Simulation summary

CsPdO6I in P312, neutral Cs interstitial, 27-atom cell, from the pure elements by r2SCAN+rVV10 (remark: doubtful: it includes the strain energy of another functional's geometry) → ΔE$_{f}$ -2.0 eV
RhCo2 in P4/nmm by GGA-PBEsol → lattice parameter along the a axis 2.586 Å, lattice parameter c 10.37 Å, density 10.57 g cm⁻³, mean nearest-neighbor separation 2.475 Å, shortest interatomic distance 2.426 Å
Mn$_{2}$CoO$_{6}$ in P-31m, 2D sheet, 2 layers by HSE06+D3(BJ) → valence band maximum below the vacuum level 9.5 eV
La$_{3}$AgAl$_{3}$Ge$_{2}$ in P-62m, (10-10) facet, 12.6 Å film by GGA-PBEsol → D(E) averaged from about 0.2 eV below to about 0.2 eV above E$_{F}$ 0.484 states/eV per atom
KAlS$_{2}$ in C2, neutral vacancy on the sulfur sublattice (V$_{\mathrm{S}}$) (4-fold site), 32-atom cell by B1WC → theoretical largest energy gap near the Fermi level 3.512 eV, theoretical electronic gap between occupied and empty levels 3.512 eV
YbPd$_{2}$Si in Pnma, (010) facet, 3.4 Å film by HSE → theoretical energy band gap 0.0 eV
Ga$_{7}$AlSe$_{8}$ in P3m1, neutral vacancy on the gallium sublattice (V$_{\mathrm{Ga}}$) (site 2 of 7), 48-atom cell by rVV10 → theoretical electronic gap between occupied and empty levels 0.000 eV
BaCaNi$_{4}$Ge$_{2}$ in P-6m2 by GGA-PBEsol → D(E) averaged from about 0.2 eV below to about 0.2 eV above E$_{F}$ 0.675 states/eV per atom, G$_{H}$ 33.26 GPa, VRH-averaged elastic modulus E 87.40 GPa, elastic tensor component C$_{11}$ 188.7 GPa, elastic tensor component C$_{12}$ 74.70 GPa, elastic tensor component C$_{13}$ 27.66 GPa
Li$_{2}$CuSn$_{2}$, (001) thin film, about 10 Å thick, with In for the outermost Li by HISS → theoretical energy band gap 0.0 eV
Nb$_{7}$Mo in P4/mmm, neutral molybdenum-on-niobium antisite defect (Mo$_{\mathrm{Nb}}$) (site 2 of 4), 32-atom cell by mBEEF → D(E) averaged from about 0.4 eV below to about 0.4 eV above E$_{F}$ 1.215 states/eV per atom
ZrCr$_{6}$Ge$_{6}$ in P6/mmm by MS-PBEl → D(E) averaged from about 0.4 eV below to about 0.4 eV above E$_{F}$ 0.701 states/eV per atom
InCu$_{5}$Ga$_{2}$ in I4/mmm by HISS → D(E) averaged from about 0.4 eV below to about 0.4 eV above E$_{F}$ 0.173 states/eV per atom
calcium silicon nitride (CaSiN$_{2}$) in Pna2$_{1}$ by r²SCAN → lattice parameter along the a axis 5.262 Å, lattice parameter b 7.294 Å, lattice parameter c 5.164 Å
rubidium nickel tribromide (RbNiBr$_{3}$) in P6$_{3}$/mmc by PBEsol+DMFT (remark: not the ground state) → maximum dynamically screened moment of a d shell in the paramagnetic state 1.874 μ_B, largest equal-time local magnetic moment of any d shell 1.908 μ_B
AgHg$_{3}$BiO$_{6}$ in R-3c by r²SCAN (remark: doubtful: the cell is unstable against strain in DFT) → elastic tensor component C$_{44}$ 19.94 GPa, Poisson's ratio (Voigt–Reuss–Hill average) 0.335, longitudinal acoustic velocity (polycrystalline average) 2.948 km s⁻¹, transverse sound velocity v$_{t}$ of the polycrystalline aggregate 1.467 km s⁻¹, θ$_{D}$ from elastic constants 193.9 K
nickel perrhenate (NiRe$_{2}$O$_{8}$) in P-3m1, neutral vacancy on the rhenium sublattice (V$_{\mathrm{Re}}$), 33-atom cell, from the pure elements by HSE (remark: doubtful: it includes the strain energy of another functional's geometry) → ΔE$_{f}$ 12.3 eV
Ti$_{2}$TaRu$_{6}$Al$_{3}$ in P-3m1, (10-10) facet, 7.4 Å film by r²SCAN → D(E) averaged from about 0.2 eV below to about 0.2 eV above E$_{F}$ 0.683 states/eV per atom
TaWMoCo$_{9}$ in R3m by HSE → D(E) averaged from about 0.4 eV below to about 0.4 eV above E$_{F}$ 0.416 states/eV per atom
Ga4BP5 in R3m, (11-20) surface, 5.6 Å film by HSE → valence band maximum below the vacuum level 5.3 eV
LiSbS in P21/m, (010) surface, 10.9 Å film by HSE (remark: doubtful: it includes the strain energy of another functional's geometry) → surface energy σ 0.5 J/m^2
Sr$_{3}$Ga$_{2}$O$_{6}$ in I4/mmm, (101) facet, 7.6 Å film by r²SCAN → valence band maximum below the vacuum level 5.1 eV
Y$_{6}$Al$_{2}$N in Fm-3m, (111) facet, 21.9 Å film by GGA-PBEsol → workfunction 3.6 eV
MgCdTe$_{2}$ in C2/m, (010) facet, 10.5 Å film by r²SCAN → mean nearest-neighbor separation 2.884 Å, geometric slab thickness excluding atomic radii 8.664 Å, shortest interatomic distance 2.752 Å
Sr2P in Fd-3m by SevenNet-l3i5 (machine-learned potential) → volume per atom 41 Å3/atom